Simulation summary

Formula; Space group; Case; Theory; Mean distance to the closest neighbouring atom [Å]; Distance between the top and bottom atomic planes of the slab [Å]; Closest atom–atom distance [Å]
NiCu₂Zn₃; P4/mmm; (101) surface plane, d_slab = 10.4 Å; DFT (r2SCAN); 2.472; 9.409; 2.417
CrRh₈; I4/mmm; (100) surface plane, d_slab = 8.0 Å; DFT (r2SCAN); 2.552; 6.514; 2.504